the reaction Mo(acac)3(g) + SiH4(g) → Mo(s) + SiH3OC(CH3)(CHC(CH3)(O))(g) + 8/5 CH2CCHCCH(g) + 2 CO2(g) + 43/10 H2(g), acac: acetylacetonate
functional: ωB97M(2) with measured sublimation enthalpies
remark: the same calculation in ωB97M-V missed its lab check
reaction enthalpy ΔH at T = 298 K: 7.51 eV

reaction W((CH3)3CN)2(N(CH3)2)2(g) → W(s) + 2 CH3C(CH2)CH3(g) + 2 CH3NCH2(g) + 2 H2(g) + N2(g)
functional: ωB97M(2) with measured sublimation enthalpies
remark: the same calculation in ωB97M-V missed its lab check
reaction enthalpy ΔH at T = 298 K: 3.81 eV

the reaction Mo(CO)6(g) + 2 SiH3N(CH3)2(g) → MoSi2(s) + 2 CH3NCH2(g) + 6 CO(g) + 4 H2(g)
functional: ωB97M-V with measured sublimation enthalpies and rev-vdW-DF2's formation energy of the solid
remark: this method missed its lab check
reaction enthalpy ΔH at T = 298 K: 3.29 eV

the reaction 1/2 Al(CH3)3(g) + NiCl2(g) → Ni(s) + 1/2 Al(CH3)Cl2(g) + CH3Cl(g)
functional: ωB97M(2) with measured sublimation enthalpies
remark: the same calculation in ωB97M-V missed its lab check
reaction enthalpy ΔH at T = 298 K: -1.85 eV

reaction Rh(hfac)(CO)2(g) + 17/2 H2(g) → Rh(s) + 4 CO(g) + 3 CH4(g) + 6 HF(g), hfac: hexafluoroacetylacetonate
functional: ωB97M-V with measured sublimation enthalpies
remark: this method missed its lab check
reaction enthalpy ΔH at T = 298 K: -4.65 eV